DFT results

zinc oxide, tin on the zinc site, in the q = +2 charge state by DFT-r2SCAN → smallest eigenvalue of the on-site force-constant matrix of Sn 24.8 eV/Å², on-site force constant of Sn along the intermediate principal axis 28.9 eV/Å², on-site spring constant k_max of tin in the direction of greatest stiffness 28.9 eV/Å²
monoclinic hafnium oxide, tin on the hafnium site, neutral charge state by DFT-PBEsol → smallest eigenvalue of the on-site force-constant matrix of Sn 19.6 eV/Å², on-site force constant of Sn along the intermediate principal axis 22.6 eV/Å², on-site spring constant k_max of tin in the direction of greatest stiffness 24.3 eV/Å²
magnesium oxide, tin on the magnesium site, neutral charge state by DFT-r2SCAN → isotropic on-site force constant of Sn 13.7 eV/Å²
4H-silicon carbide, tin on the carbon site, 4H polytype, carbon h site, +1 charge state with 1 unpaired spin by DFT-PBEsol (remark: rough, as its electronic state depends on the k-points; sensitive to a small gap between the defect's levels) → smallest eigenvalue of the on-site force-constant matrix of Sn 18.0 eV/Å², on-site force constant of Sn along the intermediate principal axis 22.8 eV/Å², on-site spring constant k_max of tin in the direction of greatest stiffness 24.3 eV/Å²
germanium, substitutional tin impurity, neutral charge state by DFT-HSE06 → isotropic on-site force constant of Sn 12.0 eV/Å²
cubic boron arsenide (F-43m, No. 216), tin on the arsenic site, in the q = -1 charge state by DFT-HSE06 → isotropic on-site force constant of Sn 19.5 eV/Å²
rhombohedral indium gallium zinc oxide (R3m, No. 160), tin on the gallium site, ordered structure, +1 charge state by DFT-r2SCAN → smallest eigenvalue of the on-site force-constant matrix of Sn 30.1 eV/Å², on-site force constant of Sn along the intermediate principal axis 30.1 eV/Å², on-site spring constant k_max of tin in the direction of greatest stiffness 31.3 eV/Å²